[r2SCAN+D3(BJ)-ATM] LiCa3SbO6 (#167), sodium-on-calcium substitution (Na_{Ca}), 1 in 12: cell spin magnetic moment = 1 μ_B, largest local spin magnetic moment μ_spin = 0.079 μ_B
[mBEEF] ScVO4 (C2/c), Ir substituting for V, 1 in 4: cell spin magnetic moment = 1.999 μ_B, largest local spin magnetic moment μ_spin = 1.083 μ_B
[DFT (PBEsol)] NiTl2OsO6 (#225), indium-on-nickel substitution (In_{Ni}), 1 in 4 (remark: not the ground state; doubtful: the moment doesn't fit the electron count, so bands are partly filled on this k-mesh): cell spin magnetic moment = 6.476 μ_B, largest local spin magnetic moment μ_spin = 1.601 μ_B
[MS-PBEl] Nb3Al2C (#213), chromium-on-niobium substitution (Cr_{Nb}), 8.33% Cr (remark: doubtful: the moment doesn't fit the electron count, so bands are partly filled on this k-mesh): cell spin magnetic moment = 1.726 μ_B, largest local spin magnetic moment μ_spin = 2.281 μ_B
[r2SCAN meta-GGA] Cd2AlBiO6 (#146), neutral cadmium vacancy defect (Vac_{Cd}) (site 1 of 2), 40-atom cell: cell spin magnetic moment = 2 μ_B, largest local spin magnetic moment μ_spin = 0.193 μ_B
[N12] Tl2MnSnTe4 (I-42m), neutral Mn vacancy, 32-atom cell (remark: not the ground state): cell spin magnetic moment = 13 μ_B, largest local spin magnetic moment μ_spin = 3.961 μ_B
[DFT (PBEsol)] α-V2O5 (Pmmn), P substituting for O (2-fold site), 10% P: cell spin magnetic moment = 1 μ_B, largest local spin magnetic moment μ_spin = 0.377 μ_B
[r2SCAN meta-GGA] wurtzite cadmium sulphide, tungsten-on-cadmium substitution (W_{Cd}), 1 in 18 (remark: doubtful): cell spin magnetic moment = 0.250 μ_B, largest local spin magnetic moment μ_spin = 0.163 μ_B
[r2SCAN meta-GGA] SrCaU2O8 (#10), neutral uranium vacancy defect (Vac_{U}) (site 1 of 2), 24-atom cell: cell spin magnetic moment = 2 μ_B, largest local spin magnetic moment μ_spin = 0.872 μ_B
[DFT (PBEsol)] Sb4STe5, neutral antimony vacancy defect (Vac_{Sb}) (site 3 of 4) in a sheet, 20-atom cell (remark: doubtful: the moment doesn't fit the electron count, so bands are partly filled on this k-mesh): cell spin magnetic moment = 1.204 μ_B, largest local spin magnetic moment μ_spin = 0.229 μ_B
[TM] Al2B4N5As (#146), neutral nitrogen vacancy defect (Vac_{N}) (site 2 of 3), 48-atom cell: cell spin magnetic moment = 1 μ_B, largest local spin magnetic moment μ_spin = 0.160 μ_B
[r2SCAN+D4] RbCuO (I4/mmm), Sr substituting for Rb, 1 in 12 (remark: doubtful): cell spin magnetic moment = 0.333 μ_B, largest local spin magnetic moment μ_spin = 0.007 μ_B
[r2SCAN meta-GGA] RbK3Na2As2 (P3m1), neutral H interstitial, 32-atom cell (remark: doubtful: the moment doesn't fit the electron count, so bands are partly filled on this k-mesh): cell spin magnetic moment = 0.517 μ_B, largest local spin magnetic moment μ_spin = 0.088 μ_B
[r2SCAN meta-GGA] La3NiAlS7 (#173), arsenic-on-sulfur substitution (As_{S}) (site 3 of 3), 1 in 28 (remark: not the ground state): cell spin magnetic moment = 7 μ_B, largest local spin magnetic moment μ_spin = 1.418 μ_B
[DD-RSH-CAM] 2H-molybdenum disulphide, yttrium-on-molybdenum substitution (Y_{Mo}), 1 in 8 (remark: doubtful: the moment doesn't fit the electron count, so bands are partly filled on this k-mesh): cell spin magnetic moment = 2.5 μ_B, largest local spin magnetic moment μ_spin = 0.695 μ_B
[DFT (PBEsol)] ScAgH4Cr2O10 (#2), neutral oxygen vacancy defect (Vac_{O}) (site 3 of 5), 36-atom cell: cell spin magnetic moment = 2 μ_B
[DFT-LDA] AlBP2 (#31), zinc-on-aluminum substitution (Zn_{Al}), 1 in 8 (remark: doubtful): cell spin magnetic moment = 0.170 μ_B, largest local spin magnetic moment μ_spin = 0.028 μ_B
[PBEsol+SOC] K2SCl6 (#225), neutral chlorine antisite on the sulfur site (Cl_{S}), 36-atom cell (remark: doubtful: the moment doesn't fit the electron count, so bands are partly filled on this k-mesh): cell spin magnetic moment = 0.748 μ_B, largest local spin magnetic moment μ_spin = 0.215 μ_B, maximum absolute local orbital moment = 0.000 μ_B
[SOGGA11] Y2Sc2In3N7 (#12), neutral scandium vacancy defect (Vac_{Sc}), 42-atom cell (remark: doubtful: the moment doesn't fit the electron count, so bands are partly filled on this k-mesh): cell spin magnetic moment = 1.658 μ_B, largest local spin magnetic moment μ_spin = 0.195 μ_B
[r2SCAN meta-GGA] antiperovskite Fe3ZnC, gold-on-zinc substitution (Au_{Zn}), 1 in 8 (remark: doubtful): cell spin magnetic moment = 57.18 μ_B
[AM05] YSc4AlN6 (#6), neutral scandium vacancy defect (Vac_{Sc}) (site 2 of 4), 24-atom cell (remark: doubtful: the moment doesn't fit the electron count, so bands are partly filled on this k-mesh): cell spin magnetic moment = 0.633 μ_B, largest local spin magnetic moment μ_spin = 0.162 μ_B
[r2SCAN meta-GGA] Ca3MgO4 (#47), arsenic-on-oxygen substitution (As_{O}) (site 2 of 3), 1 in 16: cell spin magnetic moment = 1 μ_B, largest local spin magnetic moment μ_spin = 0.468 μ_B
[r2SCAN+rVV10] Zn2CrAl3O8 (#166), manganese-on-chromium substitution (Mn_{Cr}), 1 in 4: cell spin magnetic moment = 13 μ_B, largest local spin magnetic moment μ_spin = 3.471 μ_B
[r2SCAN+rVV10] FeTi2O5 (Cmcm), neutral Fe vacancy, 48-atom cell: cell spin magnetic moment = 22 μ_B, largest local spin magnetic moment μ_spin = 3.751 μ_B
[r2SCAN+rVV10] YZnGeN3 (#9), neutral zinc vacancy defect (Vac_{Zn}), 36-atom cell: cell spin magnetic moment = 2 μ_B, largest local spin magnetic moment μ_spin = 0.588 μ_B
[DFT (PBEsol)] NaLiY2F8 (Cmcm), neutral F vacancy (next to 2 Y), 24-atom cell: cell spin magnetic moment = 1 μ_B, largest local spin magnetic moment μ_spin = 0.070 μ_B
[vdW-DF2] BaRhBiO6 (P312), neutral Rh interstitial, 27-atom cell: cell spin magnetic moment = 3 μ_B, largest local spin magnetic moment μ_spin = 0.536 μ_B
[HSE06 hybrid DFT] Gd2BiO2 (#139), tantalum-on-gadolinium substitution (Ta_{Gd}), 10% Ta: cell spin magnetic moment = 63.12 μ_B, largest local spin magnetic moment μ_spin = 6.931 μ_B
[HSE06 hybrid DFT] TaMo2CrN2 (P4mm), C substituting for N (next to 4 Cr, 1 Mo and 1 Ta), 1 in 8 (remark: doubtful): cell spin magnetic moment = 7.278 μ_B, largest local spin magnetic moment μ_spin = 2.562 μ_B
[DFT (PBEsol)] 6H-ZnS (P63mc), Cr substituting for Zn (site 3 of 3), 1 in 18: cell spin magnetic moment = 4 μ_B, largest local spin magnetic moment μ_spin = 3.263 μ_B
[PBEsol+D3] Rb3KS2 (#115), phosphorus-on-sulfur substitution (P_{S}), 1 in 8: cell spin magnetic moment = 1 μ_B, largest local spin magnetic moment μ_spin = 0.733 μ_B
[optB88-vdW] RbLiCrO4 (P31c), neutral Rb vacancy, 42-atom cell: cell spin magnetic moment = 0.999 μ_B, largest local spin magnetic moment μ_spin = 0.068 μ_B